Simulation summary

Task: estimate the HSE06 result for the complex formed by an Y substitutional on Al and a Mg substitutional on Al (Y_Al–Mg_Al) in alpha-alumina [R-3c] (charge +1, spin 1, about C1 symmetry, nucleus: Al with 6 O at 1.83 to 2.01 Å, 1.88 Å from the atom with the most spin) (remark: the isotropic part lacks core polarization).
Answer: principal ²⁷Al hyperfine value (smallest in size) -11.7 MHz, principal ²⁷Al hyperfine value (middle in size) -13.2 MHz and principal ²⁷Al hyperfine value (largest in size) -13.7 MHz

Q: What does r2SCAN give for an O atom (bonded to 1 In, 1 Ga and 1 Zn; 3.98 Å from the defect) at interstitial H (charge +1; as a hydroxyl; nearest metals Zn at 2.3 Å, Ga at 2.6 Å, In at 2.6 Å, In at 2.7 Å and Ga at 2.9 Å) in amorphous In-Ga-Zn-O (In:Ga:Zn = 2:3:1) (remark: such values missed their lab check; a learned potential made the glass)?
A: The quadrupole coupling C_Q of ¹⁷O is 6.18 MHz and the field-gradient asymmetry η is 0.58.